Σ75 (7-51)[11-2] symmetric tilt grain boundary in CsCl-type RuAl | r2SCAN + Landauer transport (remark: this method missed its lab check on pure metals' clean boundaries) | RA: 1.10 fΩ m² | electron reflection coefficient R (mean): 59.9 % | ballistic Landauer conductance per unit area: 0.5451 ×10¹⁵ S/m²